DFT results

transition-state theory on optB88-vdW//r2SCAN+rVV10 gives the reaction [C5H7O2]* + Ru(EtCp)2 → EtCp* + [C5H7O2]Ru(EtCp)* (Ru(EtCp)2 = bis(ethylcyclopentadienyl)ruthenium) at a full inhibitor layer of acetylacetone (enol) (bound by Hacac + OH* → C5H7O2* + H2O; 3.3 per nm²) on amorphous HfO2 with 6.7×10¹⁴ OH/cm² (1.19 nm² supercell, gas pressure 10 Pa) (remark: not checked against measurements; crowded by its periodic images; from a constrained structure, not a true saddle; one patch of a glass that a learned potential made; the final products' energy is unknown; with estimated vibrations) a log10 of the net rate per site in s⁻¹ at 150 °C, ignoring competing reactions of -42.9, a log10 of the net rate per site in s⁻¹ at 250 °C, ignoring competing reactions of -35.0 and a log10 of the net rate per site in s⁻¹ at 350 °C, ignoring competing reactions of -29.7.
r2SCAN+rVV10//rev-vdW-DF2 gives C2H5 adspecies on the Al termination of Al3Ti(110) (remark: the same calculation in rev-vdW-DF2 missed its lab check) an energy of formation from CH4(g) and H2(g) of 1.36 eV.
r2SCAN+rVV10//rev-vdW-DF2 gives the reaction SiBr2I* → SiBrI* + Br* on Si-terminated tetragonal MoSi2(112) (remark: the same calculation in rev-vdW-DF2 missed its lab check; the saddle has no imaginary mode on a rigid slab) a forward barrier Ea,fwd, referenced to the adsorbed reactant of 0.13 eV.
r2SCAN+rVV10 gives the reaction HfCl4 → HfCl3* + Cl* at a full inhibitor layer of 1-hexyne (bound by BuCCH → C6H9* + ½ H2; 5.4 per nm²), less one molecule per cell, on clean (110) facet of W (in-plane cell area 1.48 nm²) (remark: not checked against measurements; other bonds change too) a ΔEr for forming the adsorbed products from the non-interacting reactants of -0.44 eV.
r2SCAN ΔSCF gives an O atom (of a hydroxyl; neighbours Ga at 1.95 Å (which has 4 O), Zn at 2.07 Å (5 O), Zn at 2.36 Å (5 O); H at 0.968 Å; 0.97 Å from the defect) at interstitial H (charge +1; as a hydroxyl; nearest metals Ga at 2.3 Å, Zn at 2.6 Å, Zn at 2.9 Å, Zn at 3.6 Å and Zn at 3.6 Å) in low-density a-InGaZnO4 model with ρ = 5.53 g·cm⁻³ (remark: a learned potential made the glass; includes a lasting rearrangement of the glass; without the cell's charged background, about 0.2 eV higher per unit of positive charge) a ΔEB(O 1s) with respect to the pristine-film O average of 1.85 eV.
r2SCAN+rVV10 gives the reaction Ga* + Cl* + Hhfac(g) → Ga(hfac)* + HCl(g) at a top Ga atom (originally bonded to 3 N and 2 Cl) on GaN(0001), with three Cl for every four top Ga atoms (1.05 nm² slab cell) (remark: not checked against measurements; the polar slab has an unscreened field) a ΔE_rxn for the ligand-uptake step of 0.23 eV.
transition-state theory on r2SCAN+rVV10 predicts that the reaction [CH3O3S]* + MoCl5 → Cl* + [CH3O3S]MoCl4 at a full inhibitor layer of methanesulfonic acid (bound by MeSO3H + OH* → CH3SO3* + H2O; 3.4 per nm²) on amorphous SiO2 with 4.1×10¹⁴ OH/cm² (1.45 nm² supercell, gas pressure 10 Pa) (remark: not checked against measurements; a structure isn't fully relaxed; from a constrained structure, not a true saddle; one patch of a glass that a learned potential made; the slab has a lower form; with estimated vibrations) has an Arrhenius activation energy at 400 °C, relative to the adsorbed state of 1.22 eV, a log10 of the prefactor of the reaction from the adsorbed state in s⁻¹ at 400 °C of 13.2, a log10 k_fwd (k_fwd in s⁻¹, adsorbed reactant) at 400 °C of 4.0, a log10 of the back-reaction rate constant in s⁻¹ at 400 °C of 6.2 and a log10 of the reactive sticking probability at 400 °C of -8.2.
LAK on r2SCAN geometries gives an O atom (bonded to 1 In, 1 Ga and 1 Zn at 1.80 to 2.10 Å) in amorphous In-Ga-Zn oxide (In:Ga:Zn = 1:1:4) (defect-free, quenched sample 3) (remark: such values missed their lab check; a learned potential made the glass) a NQCC C_Q for ¹⁷O of 4.95 MHz.
rev-vdW-DF2 predicts that SiCl2OCH3 adsorbed on Si-terminated NbSi2(10-12) (remark: this method missed its lab check) has a formation energy relative to CH4(g), H2O(g), SiH4(g), HCl(g) and H2(g) of -2.68 eV.
CCSD(T)//ωB97X-D3(BJ) gives the gas-phase dissociative ionization e⁻ + SiMe2(SMe) → SiMe2 + SMe⁺ + 2 e⁻ (remark: not checked against measurements) a reaction threshold energy from thermochemistry at 0 K of 11.88 eV.
ωB97M-V/SMD//B3LYP-D4 gives the aqueous cleavage of the Ge-H bond of GeH(GeH3)2-H (a cluster model of germanium) by water (helped by F⁻) (direct mechanism with no adduct intermediate, 3 additional explicit waters, etchant concentration 1 mol/L) (remark: this method missed its lab check; ωB97M-V's barriers for Ge and SiGe are far above those from measured etch rates) an activation free energy at 25 °C (largest rise from the reactants or any earlier minimum) of 160.8 kJ/mol, a log10 of the Eyring rate constant per bond (s⁻¹) at 25 °C and 1 M etchant of -15.4 and a log_10 of the second-order transition-state theory rate constant per bond in M⁻¹ s⁻¹ (25 °C, dilute limit) of -15.4.
DLPNO-CCSD(T)/CBS//B3LYP-D4 plus ωB97M-V/SMD solvation gives Si–N bond rupture upon HF attack on the silicon nitride model compound Si(OH)2F-NHSiH3 in aqueous media (explicit solvation by 3 further H2O, 1 mol dm⁻³ etchant, by an associative mechanism) (remark: this method missed its lab check; the change with temperature is unreliable; ωB97M-V's Si-N barriers are far below those from measured etch rates) a log10 of the Eyring rate constant per bond (s⁻¹) at 80 °C and 1 M etchant of 3.6.
RPBE//r2SCAN+rVV10 gives the etch step CH2F2(g) → CH2 (on 1 N) + 2 F (each on 1 Al) (CH2F2 breaking its C-F bond) on bare (10-10)-oriented AlN substrate (A_cell = 0.93 nm²) (remark: not checked against measurements) a reactant adsorption energy (negative if bound) of -0.16 eV and an energy of the product state with respect to the non-interacting reactants of -4.73 eV.
RPBE//rev-vdW-DF2 predicts that CO2(a) → CO(a) + O(a) on the Ru(0001) surface with a preadsorbed oxygen density of 11.8 atoms/nm² (slab cell with a surface area of 1.02 nm²) (remark: not checked against measurements) has a ΔE_rxn (species adsorbed separately) of 0.39 eV.
r2SCAN with HSE06 band edges predicts that W on C's site in 4H-SiC in P63mc (on the 2b site with 4 Si neighbours at a mean 1.88 Å) has a zero-phonon energy for electron capture at a centre of charge +2 of 1.83 eV, a Franck-Condon shift dFC for capture of an electron by a center of charge +2 of 0.78 eV, an avg. phonon energy (e⁻ capture at q = +2) of 36 meV, a Huang–Rhys factor (lower bound) for electron capture in the +2 charge state of 21.3, a classical barrier height Eb for radiationless electron capture at defect charge +2 of 0.36 eV and a photoluminescence linewidth at room temperature for recombination of a conduction-band electron with the defect in charge state +2 of 0.51 eV.
r²SCAN predicts that hafnium at the yttrium position paired with nitrogen at the oxygen position (Hf_Y–N_O) in bixbyite Y2O3 (charge +1, C1 symmetry, local vibrational mode: the only one, mainly a stretch of Hf-N) (remark: may lie within the host's longitudinal optical band) has a vibration angle of the defect's N atom from a ⟨111⟩ direction of 19 °.
detailed balance with unit sticking on optB88-vdW//rev-vdW-DF2 predicts that Al(CH3)F2 adspecies on the Al termination of Al3Ta(110) (remark: the same calculation in rev-vdW-DF2 missed its lab check on binding energies) has a log10 of the rate constant for desorption in s⁻¹ at 200 °C of -4.5, a log10 of the rate constant for desorption in s⁻¹ at 300 °C of -0.7 and a log10 of the rate constant for desorption in s⁻¹ at 400 °C of 1.9.
LAK ΔSCF on r2SCAN geometries gives an O atom (neighbours Ga at 1.90 Å (which has 6 O), Zn at 1.96 Å (5 O), In at 2.02 Å (5 O); 3.18 Å from the defect) at an O vacancy (charge +2; the missing O was bonded to 3 In and 1 Zn; nearest metals In at 2.4 Å, In at 2.6 Å, Zn at 2.6 Å, In at 2.7 Å and In at 3.3 Å) in amorphous In-Ga-Zn oxide (In:Ga:Zn = 4:1:1) (remark: not checked against measurements; a learned potential made the glass; without the cell's charged background, about 0.2 eV higher per unit of positive charge) a ΔEB(O 1s) with respect to the pristine-film O average of -0.27 eV.
ωB97X-D3(BJ) gives gaseous Zn(allyl)⁻ (singlet, anion of: (allyl)zinc) a shortest distance from the central zinc atom to a ligand carbon atom of 2.289 Å and a largest Zn–C separation between centre and ligand of 3.667 Å.
HSE06 on r2SCAN geometries predicts that an In atom (bonded to 5 O; 3.44 Å from the defect) at an O vacancy holding one H (charge +1; as H on metal; the missing O was bonded to 3 In; nearest metals In at 2.0 Å, In at 2.2 Å, In at 2.5 Å, Ga at 3.4 Å and In at 3.4 Å) in amorphous ternary oxide containing indium and gallium in a mole ratio of 1 to 1 (remark: such values missed their lab check, which had only other elements; a learned potential made the glass) has a QCC C_Q for In-115 of 397 MHz.
ωB97M-V//ωB97X-D3(BJ) predicts that the gas-phase dissociative electron attachment e⁻ + TaCl(NMe2) → TaCl⁻ + NMe2 (remark: not checked against measurements; a ground state's spin is unsure; spin-contaminated) has a reaction threshold energy from thermochemistry at 0 K of 3.06 eV.
r²SCAN predicts that polar orthorhombic (Pca21) HfO2 with Fe on 6.25% of the cation sites and compensating vacancies on 1.56% of the O sites (no applied stress, one SQS realization with cell contents Hf30Fe2O63) (remark: not checked against measurements) has a lattice constant a of 5.241 Å, a lattice constant b of 5.023 Å and a c of 5.064 Å.
a collision-limit estimate on CCSD(T)//PBE0-D3(BJ) with Lindemann falloff predicts that the gas-phase reaction RuI3 → RuI2 + I (remark: not checked against measurements; the program warned about an electronic state; spin-orbit coupling is treated only roughly) has a log10 of the upper-bound first-order rate constant (s⁻¹) at 300 °C under 100 Pa of N2 of -1.4.
r2SCAN+rVV10 predicts that wurtzite AlN alloyed with B at 16.7% of the cation sites ((0001) monodomain film, in-plane biaxial strain +3%, a single quasi-random Al40B8N48 configuration) (remark: not checked against measurements) has an e33 of 2.21 C/m², an e31 of -0.19 C/m², an e15 of 0.05 C/m² and a thin-film piezoelectric stress constant e31,f (clamped) of -0.94 C/m².